DFT results

Compound, System, Functional, Remark, Result
a free-standing (010) film of 2 cation layers cut from antipolar orthorhombic (Pbca) ZrO2, "indexed on a 10.1 × 5.3 × 5.1 Å cell, bare", r²SCAN+rVV10, "not checked against measurements; the film left that phase as it relaxed, and what it became depends on the search", "mean bond length in cation layer 1 (counted from the surface, mean of both faces) 2.062 Å"
"freestanding Hf0.5Zr0.5O2 membrane with (111) faces and 2 cation layers, derived from the polar oIII polymorph (Pca2_1)", "polar axis c, Hf and Zr in alternate planes, with 1 × (OH⁻ added on the positive face and H⁺ added on the negative face) per 45 Å² cell", r²SCAN+rVV10, not checked against measurements, mean bond length in cation layer 1 (counted from the polarization's positive face) 2.138 Å; mean bond length in cation layer 2 (counted from the polarization's positive face) 2.118 Å
"isolated slab of 6 cation layers cleaved from bulk α-Al2O3 (corundum, R-3c) along the (01-12) plane", "indexed on a 4.8 × 4.8 × 13.0 Å cell, bare", r²SCAN+rVV10, not checked against measurements, "mean bond length in cation layer 1 (counted from the surface, mean of both faces) 1.853 Å; mean bond length in cation layer 2 (counted from the surface, mean of both faces) 1.912 Å; mean bond length in cation layer 3 (counted from the surface, mean of both faces) 1.891 Å"
"cubic MgO (100) slab model (rock salt, Fm-3m, 8 cation layers, no substrate)", "2×2 cell, with 2 H2O taken up on each face per 35 Å² cell", r²SCAN+rVV10, not checked against measurements, "mean bond length in cation layer 1 (counted from the surface, mean of both faces) 2.101 Å; mean bond length in cation layer 2 (counted from the surface, mean of both faces) 2.096 Å; mean bond length in cation layer 3 (counted from the surface, mean of both faces) 2.093 Å; mean bond length in cation layer 4 (counted from the surface, mean of both faces) 2.093 Å"